Calculated properties

1. a-SiO2 terminated by OH at an areal density of 4.1 nm⁻², gain peak (mostly the O-H stretch of OH bonded to Si) in the infrared difference spectrum (after less before, reacting groups only, field normal to the surface, 20 cm-1 line width) of the step O-H* + O-SiMe2(NMe2)* → (O)2SiMe2* + HNMe2 (earlier: SiMe2(NMe2)2 binds at O-H and loses NMe2 as HNMe2), 1.5 nm² cell: r²SCAN+rVV10 (remark: not checked against measurements; one small patch, and a learned potential made the glass; the product may have lower forms) infrared intensity gained (per cell, as that of one line of the same height) 42 km/mol
2. otherwise H-terminated Si(111), gain peak (mostly the Si-H stretch of SiH bonded to three Si) in the infrared difference spectrum (after less before, reacting groups only, field normal to the surface, 20 cm-1 line width) of the step GeH4(g) → GeH3* + H* (at two neighbouring top atoms (bare Si and bare Si)), 1.2 nm² cell: r²SCAN+rVV10 (remark: not checked against measurements; this method's intensities are noisy on Si and Ge, and weak ones by twofold or more; the product may have lower forms) infrared intensity gained (per cell, as that of one line of the same height) 15 km/mol